vdW-DF-cx gives Ca3CdRu2Zn6 (space group R3m) (remark: doubtful: it includes the strain energy of another functional's geometry) an energy of mixing from Ca2RuZn3 and Cd2RuZn3 in the R-3m structure of -28.45 meV/atom.

PET-OMAD-S (machine-learned potential) predicts that Zn3RuCdCa (space group R3m) (remark: doubtful: the cell and its end members may not have kept one structure) has an energy of mixing from Ca2RuZn3 and Cd2RuZn3 in the R-3m structure of -77.15 meV/atom.